| Formula | Case | Method | Remark | Result |
|---|---|---|---|---|
| isolated slab with 5 metal-atom layers built from bulk P21/c ZrO2 in the (001) orientation | no adsorbates | one-shot HSE06 on r²SCAN+rVV10 orbitals and geometries | not checked against measurements; the k-mesh can miss a band edge | electron affinity (from the bulk band edge, mean of both faces) 3.04 eV |
| a free-standing (100) film of 6 cation layers cut from polar orthorhombic (Pca21) Hf0.5Zr0.5O2 | polar axis c, Hf and Zr in alternate planes, bare | one-shot HSE06 on r²SCAN+rVV10 orbitals and geometries | not checked against measurements; the k-mesh can miss a band edge | electron affinity (from the bulk band edge, polarization's positive face) 2.83 eV; electron affinity (from the bulk band edge, polarization's negative face) 3.03 eV |
| unsupported 6-cation-layer HfO2 (110) slab cleaved from the tetragonal P42/nmc phase | indices referred to a 3.6 × 3.6 × 5.2 Å cell, 2 O adsorbed as peroxide per 26 Å² surface cell on each side | r²SCAN+rVV10 | not checked against measurements; the k-mesh can miss a band edge | electron affinity (from the bulk band edge, mean of both faces) 3.32 eV |